Computed values

- intermetallic ZrGa2Al6 (C2/m): DFT-r2SCAN plasma frequency 5.46 eV, root mean square (RMS) electron velocity on the Fermi surface 7.65 ×10⁵ m/s, ρ·λ 13.8 ×10⁻¹⁶ Ω m², ω_p,min 4.41 eV, maximum Drude plasma frequency 6.28 eV, ρ_0λ along the best axis 11.3 ×10⁻¹⁶ Ω m²
- LaIrBN (P4/nmm): DFT-r2SCAN plasma frequency 3.25 eV, root mean square (RMS) electron velocity on the Fermi surface 5.15 ×10⁵ m/s, ρ·λ 26.2 ×10⁻¹⁶ Ω m², ω_p,min 3.12 eV, maximum Drude plasma frequency 3.31 eV, ρ_0λ along the best axis 24.1 ×10⁻¹⁶ Ω m²
- CuTe (P4/nmm): r2SCAN+rVV10 plasma frequency 4.85 eV, root mean square (RMS) electron velocity on the Fermi surface 6.35 ×10⁵ m/s, ρ·λ 13.8 ×10⁻¹⁶ Ω m², ω_p,min 3.72 eV, maximum Drude plasma frequency 5.32 eV, ρ_0λ along the best axis 11.7 ×10⁻¹⁶ Ω m²
- Ti2AlSn (I-4m2): DFT-r2SCAN plasma frequency 3.70 eV, root mean square (RMS) electron velocity on the Fermi surface 3.91 ×10⁵ m/s, ρ·λ 14.7 ×10⁻¹⁶ Ω m², ω_p,min 3.59 eV, maximum Drude plasma frequency 3.75 eV, ρ_0λ along the best axis 13.9 ×10⁻¹⁶ Ω m²
- intermetallic ZrAg4 (I4/m): DFT-r2SCAN plasma frequency 3.32 eV, root mean square (RMS) electron velocity on the Fermi surface 4.46 ×10⁵ m/s, ρ·λ 23.1 ×10⁻¹⁶ Ω m², ω_p,min 2.80 eV, maximum Drude plasma frequency 4.17 eV, ρ_0λ along the best axis 14.8 ×10⁻¹⁶ Ω m²
- YRhAs (Pnma): DFT-r2SCAN plasma frequency 2.79 eV, root mean square (RMS) electron velocity on the Fermi surface 2.84 ×10⁵ m/s, ρ·λ 20.3 ×10⁻¹⁶ Ω m², ω_p,min 1.99 eV, maximum Drude plasma frequency 3.17 eV, ρ_0λ along the best axis 15.3 ×10⁻¹⁶ Ω m²
- intermetallic ScCoAl (Amm2): DFT-r2SCAN plasma frequency 1.69 eV, root mean square (RMS) electron velocity on the Fermi surface 1.72 ×10⁵ m/s, ρ·λ 32.7 ×10⁻¹⁶ Ω m², ω_p,min 1.23 eV, maximum Drude plasma frequency 1.88 eV, ρ_0λ along the best axis 24.8 ×10⁻¹⁶ Ω m²
- protactinium palladium silicide PaPdSi (P3m1): DFT-r2SCAN plasma frequency 2.70 eV, root mean square (RMS) electron velocity on the Fermi surface 2.36 ×10⁵ m/s, ρ·λ 17.8 ×10⁻¹⁶ Ω m², ω_p,min 2.00 eV, maximum Drude plasma frequency 3.71 eV, ρ_0λ along the best axis 9.93 ×10⁻¹⁶ Ω m²
- erbium nickel boride Er2Ni3B6 (Cmmm): DFT-r2SCAN plasma frequency 3.35 eV, root mean square (RMS) electron velocity on the Fermi surface 3.71 ×10⁵ m/s, ρ·λ 18.1 ×10⁻¹⁶ Ω m², ω_p,min 2.76 eV, maximum Drude plasma frequency 3.66 eV, ρ_0λ along the best axis 15.5 ×10⁻¹⁶ Ω m²
- titanium niobium antimonide Ti3Nb3Sb2 (Pmm2): DFT-r2SCAN plasma frequency 2.79 eV, root mean square (RMS) electron velocity on the Fermi surface 2.14 ×10⁵ m/s, ρ·λ 15.0 ×10⁻¹⁶ Ω m², ω_p,min 2.67 eV, maximum Drude plasma frequency 2.93 eV, ρ_0λ along the best axis 14.2 ×10⁻¹⁶ Ω m²
- intermetallic ZrCu4In (F-43m): DFT-r2SCAN plasma frequency 3.81 eV, root mean square (RMS) electron velocity on the Fermi surface 3.94 ×10⁵ m/s, ρ·λ 14.0 ×10⁻¹⁶ Ω m²
- intermetallic La3Mg2Zn7 (R-3m): DFT-r2SCAN plasma frequency 3.68 eV, root mean square (RMS) electron velocity on the Fermi surface 3.96 ×10⁵ m/s, ρ·λ 15.5 ×10⁻¹⁶ Ω m², ω_p,min 3.35 eV, maximum Drude plasma frequency 3.83 eV, ρ_0λ along the best axis 14.7 ×10⁻¹⁶ Ω m²
- intermetallic Sc3Cu6Ga5 (Immm): DFT-r2SCAN plasma frequency 4.22 eV, root mean square (RMS) electron velocity on the Fermi surface 4.69 ×10⁵ m/s, ρ·λ 14.0 ×10⁻¹⁶ Ω m², ω_p,min 3.23 eV, maximum Drude plasma frequency 4.67 eV, ρ_0λ along the best axis 11.5 ×10⁻¹⁶ Ω m²
- Zr2Ru (Cmcm): DFT-r2SCAN plasma frequency 4.11 eV, root mean square (RMS) electron velocity on the Fermi surface 4.13 ×10⁵ m/s, ρ·λ 13.6 ×10⁻¹⁶ Ω m², ω_p,min 3.49 eV, maximum Drude plasma frequency 4.45 eV, ρ_0λ along the best axis 11.3 ×10⁻¹⁶ Ω m²
- intermetallic RhIr2Pt2 (C2/m): DFT-r2SCAN plasma frequency 6.51 eV, root mean square (RMS) electron velocity on the Fermi surface 4.57 ×10⁵ m/s, ρ·λ 5.82 ×10⁻¹⁶ Ω m², ω_p,min 6.35 eV, maximum Drude plasma frequency 6.73 eV, ρ_0λ along the best axis 5.58 ×10⁻¹⁶ Ω m²
- zirconium vanadium gallium carbide Zr2V4Ga3C3 (C2/c): DFT-r2SCAN plasma frequency 2.05 eV, root mean square (RMS) electron velocity on the Fermi surface 2.16 ×10⁵ m/s, ρ·λ 28.4 ×10⁻¹⁶ Ω m², ω_p,min 1.51 eV, maximum Drude plasma frequency 2.40 eV, ρ_0λ along the best axis 21.8 ×10⁻¹⁶ Ω m²